{"formula": "clean (110) surface of molybdenum", "case": "surface Mo atom (bonded to 10 Mo, and to N and Al of the adsorbate; 0.1 Å above the adsorbate-free surface's top heavy atom; one of 3 alike) beside intact adsorbed Al(NMe2)3, θ = 0.89 nm⁻²", "xc": "RPBE ΔSCF on r2SCAN+rVV10 geometries", "remark": "its lab check passed, but had no case like this", "Mo 3d5/2 core-level binding energy relative to EF (calibrated against one experimental peak) [eV]": 227.79, "Mo 3d5/2 core-level shift with respect to the substrate line [eV]": -0.11}